Calculated properties

compound; space group; case; functional; remark; result
(110)-oriented cubic CoMn2Zn surface; No. 216; 6.0 Å film; r²SCAN; -; "density of states within about 0.2 eV of the Fermi level 0.705 states/eV per atom; spin polarisation near the Fermi level -44.52 %; largest spin moment on one atom 3.930 μB"
(001)-oriented orthorhombic HfLa2Pt2Zr surface; No. 72; 7.0 Å film; HSE06; -; theoretical band gap 0.00 eV
Ba3Si2GeO9; R-3m; -; DD-PBE0; -; theoretical band gap 6.02 eV
tetragonal AgAlCd2Se4; No. 121; -; r²SCAN; doubtful; hole mass (harmonic mean over directions) 0.457 m_e
cassiterite (O2Sn); -; germanium substitutional on oxygen (Ge_O), 25% Ge; mTASK; doubtful; refractive index at 589 nm 2.521
tetragonal HgO2Zn; No. 122; silver substitutional on mercury (Ag_Hg), 1 in 8; M08-SO; -; "theoretical widest gap near the Fermi level 2.800 eV; theoretical gap between filled and empty levels 2.800 eV; net spin moment of the cell 1 μB; largest spin moment on one atom 0.421 μB"
LiBaBi; P4/nmm; (100) surface, 12.4 Å film; HSE06; -; electron affinity 1.93 eV
(010)-oriented monoclinic CGeSi surface; No. 8; 5.0 Å film; PBEsol; -; work function 4.55 eV
tetrataenite (FeNi); -; tin substitutional on nickel (Sn_Ni), 6.25% Sn; PBEsol+SOC; -; "density of states within about 0.4 eV of the Fermi level 0.840 states/eV per atom; net spin moment of the cell 49.12 μB; largest spin moment on one atom 2.529 μB; largest orbital moment on one atom, in size 0.056 μB"
tetragonal C2CrN2Ti3; No. 99; -; r²SCAN; -; "density of states within about 0.4 eV of the Fermi level 0.228 states/eV per atom; largest spin moment on one atom 2.310 μB"
CsCl-type AsU; -; -; r2SCAN+SOC; -; magnetic moment 1.42 μB per atom
CsVI3; P63/mmc; -; HSE06; not the ground state; magnetic moment 0.60 μB per atom
Mg2NiCu3; R-3m; neutral Mg vacancy, 24-atom cell, from the pure elements; LDA; doubtful: it includes the strain energy of another functional's geometry; formation energy 2.07 eV
monoclinic N3OTi8; No. 12; neutral nitrogen self-interstitial (N_i), 36-atom cell; r²SCAN; -; density of states within about 0.4 eV of the Fermi level 0.558 states/eV per atom
tetragonal Rh6TaV; No. 123; -; HSE06; -; density of states within about 0.4 eV of the Fermi level 0.397 states/eV per atom
cubic Bi2Ni3Se2; No. 199; phosphorus substitutional on selenium (P_Se), 1 in 8; HSE06; doubtful: it includes the strain energy of another functional's geometry; substitution energy 0.58 eV